According to r2SCAN meta-GGA, the cesium potassium gold antimonide Cs3K2AuSb2 (#166) (+2.4% biaxial strain in the (0001) plane, other dimensions held) has a static dielectric constant κ of 13.2.
At the GGA-PBEsol level, RbKMg2As2 (P4mm) (remark: doubtful) shows a static dielectric constant κ of 12.0.
According to r2SCAN meta-GGA, the lithium gallium sulfide LiGaS2 (#122) (on the lattice of LiAlS2) has a static dielectric constant κ of 7.3.
According to GGA-PBEsol, KTlBa2Br6 (R3) has a static dielectric constant κ of 7.2.
According to GGA-PBEsol, Ga4SiGeTe2 (#82) (remark: doubtful) has a static dielectric constant κ of 18.1.
According to r2SCAN meta-GGA, the rubidium magnesium copper selenide RbMgCuSe2 (#67) has a static dielectric constant κ of 9.2.
According to r2SCAN meta-GGA, the calcium scandium zirconium oxide CaSc2ZrO6 (#146) has a static dielectric constant κ of 17.5.
According to GGA-PBEsol, SrMg2P2O8 (P-3) has a static dielectric constant κ of 7.5.
At the r2SCAN meta-GGA level, Rb5AgO2Te (P4/mmm) shows a static dielectric constant κ of 7.2.
At the r²SCAN+D4 level, Rb3SeO4H (#215) shows a static dielectric constant κ of 5.6.
At the GGA-PBEsol level, the magnesium zinc sulfide MgZn3S4 (#215) shows a static dielectric constant κ of 8.4.
At the r2SCAN meta-GGA level, the barium strontium lanthanum selenide BaSrLa2Se6 (#8) shows a static dielectric constant κ of 11.4.
According to GGA-PBEsol, the strontium calcium selenide Sr2CaSe3 (#164) has a static dielectric constant κ of 11.7.
At the GGA-PBEsol level, the indium tungsten oxide In6WO12 (#148) (-3.6% uniaxial strain along [0001]) shows a static dielectric constant κ of 42.6.
At the GGA-PBEsol level, LiNbO3-type ZnGeO3 (+2% uniaxial strain along [11-20], other dimensions held) shows a static dielectric constant κ of 20.4.
At the r²SCAN+D3(BJ) level, the cesium yttrium niobium oxide Cs3YNb2O8 (#164) shows a static dielectric constant κ of 11.5.